Simulation summary

Calculations on the neutral Nb_Br defect (site 1 of 3) in Br9 Cs5 Nb2 S4 [Immm] (40-atom cell) with PBEsol yield a net μ_spin per cell of 6 μ_B. Calculations on Sr2MgZn [R3m] with v2-sregTM yield an electronic DOS in a window of about ±0.2 eV centered on the Fermi energy of 1.046 states/eV per atom and an average Fermi velocity of 4.037 10⁵ m/s. Calculations on the N_O defect (next to 1 Lu and 2 Ta) in Lu1 O4 Ta1 [C2/m] (1 in 24) with MACE-MPA-0 (machine-learned potential) yield a substitutional energy of 4.57 eV. With PBEsol, we obtain for a (100)-oriented Al3 Ba1 Zn1 surface [I-4m2] (11.2 Å film) an electronic DOS in a window of about ±0.2 eV centered on the Fermi energy of 0.501 states/eV per atom. With HSEsol, we obtain for the Y_Ba defect in Ba1 Ni3 [P63/mmc] (1 in 8) an electronic DOS in a window of about ±0.4 eV centered on the Fermi energy of 0.544 states/eV per atom. Calculations on Al1 Ga4 N8 Sc1 Y2 [Amm2] with N12 (remark: doubtful: it includes the strain energy of another functional's geometry) yield an enthalpy of formation of -0.75 eV atom⁻¹. With r2SCAN, we obtain for Al1 Rh5 Ta2 [P4/mmm] (far pair) an electronic DOS in a window of about ±0.4 eV centered on the Fermi energy of 0.331 states/eV per atom and an E_int of the pair (< 0 for attraction) of 0.794 eV. Calculations on the P_O defect in O3 Ru1 [P6322] (1 in 18) with PBEsol+DMFT yield a maximum dynamically screened moment of a d shell in the paramagnetic state of 0.276 μ_B and a largest instantaneous d-shell magnetic moment of 1.704 μ_B. With PBEsol, we obtain for a (110)-oriented Ga1 In1 Sb2 surface [Pmc21] (3.9 Å film) a specific surface energy of 0.39 J m⁻². With LDA, we obtain for the Ti_V defect (site 1 of 2) in Mo4 Ta1 V3 [Pmmm] (1 in 12) an electronic DOS in a window of about ±0.4 eV centered on the Fermi energy of 0.888 states/eV per atom. With r2SCAN, we obtain for a (010) film of Rh2 Ti1 (about 8 Å thick, with Ir for the outermost Rh) an electronic DOS in a window of about ±0.2 eV centered on the Fermi energy of 0.815 states/eV per atom. With HSE06, we obtain for a neutral O vacancy (next to 1 Mn and 2 Pt) in a sheet of MnPt3O8 (36-atom cell) (remark: not the ground state) an ionization potential (IP) of 8.13 eV. When ZrO2 (phase not stated) is measured, the formation enthalpy is -1100 kJ/mol, or -3.7 eV/atom (293 K). Calculations on antipolar orthorhombic ZrO2 with r2SCAN yield an enthalpy of formation of -3.73 eV atom⁻¹. With r2SCAN, we obtain for the neutral Y_Mg defect in Mg1 Pd4 Y3 [P4/mmm] (32-atom cell, from the pure elements) an energy of formation of -0.52 eV. With PET-OMat-S (machine-learned potential), we obtain for Au1 Ni1 Sr3 [C2/m] an enthalpy of formation of -0.33 eV atom⁻¹. Calculations on Al1 Mg1 Y1 [P63/mmc] with PBEsol yield a calculated energy band gap of 0.00 eV. Calculations on Co substituting for Cu in orthorhombic CuGeO3 [Pmma] (1 in 6) with r2SCAN (remark: not the ground state; doubtful: it includes the strain energy of another functional's geometry) yield a substitutional energy of -0.53 eV. With r2SCAN, we obtain for the Pb_Mo defect in Fe4 Mo1 Pt1 [F-43m] (1 in 4) (remark: doubtful) an electronic DOS in a window of about ±0.4 eV centered on the Fermi energy of 0.683 states/eV per atom, a spin polarization around the Fermi energy of -35.12 %, a net μ_spin per cell of 38.36 μ_B and a maximum local spin moment of 2.744 μ_B. With r2SCAN, we obtain for Fe1 K2 O6 Ti1 [P4mm] a maximum local spin moment of 2.116 μ_B. Calculations on the Pb_Cu defect in delafossite CuAlO2 [R-3m] (11.1% Pb) with HSE06 (remark: doubtful: the cells may be in different spin or electronic states, so their differences needn't come from the stated change) yield a calculated largest eigenvalue gap in the neighborhood of the Fermi level of 1.725 eV, a net μ_spin per cell of 0.250 μ_B and a maximum local spin moment of 0.060 μ_B. With PBEsol, we obtain for Hg4 Mg2 S2 Se3 Te1 [P1] a bulk modulus K of 50 GPa. Calculations on the (100) surface of PdAu4In [C2/m] (8.7 Å film) with r2SCAN+SOC yield a WF of 5.05 eV. Calculations on the Ge_Cu defect (site 1 of 2) in luzonite Cu3AsS4 (1 in 12) with HSE12s yield an electronic DOS in a window of about ±0.4 eV centered on the Fermi energy of 0.084 states/eV per atom. Calculations on the neutral Nb_Mo defect in C4 Mo2 Nb1 Ti1 [P-1] (32-atom cell, from the pure elements) with HSE06 (remark: doubtful: it includes the strain energy of another functional's geometry) yield an energy of formation of -1.46 eV.